{"formula": "CsMnPuCl6", "sg": "P312", "xc": "HSE06", "calculated least direct gap [eV]": 3.65}